phonons at Γ and the response to a field (r2SCAN+rVV10) gives GeSb₂I₂ in No. 166 (temperature: 300, bands: hse06, carriers: holes, doping: 19) an AMSET input static dielectric constant ε0 of 27.6 and an effective polar optical phonon energy ħω_po of 14 meV.
r2SCAN, of the electrons alone, at long wavelengths predicts that K₂HfO₃ in No. 193 has an optical anisotropy Δn of 0.261 and an optical refractive index of 1.796.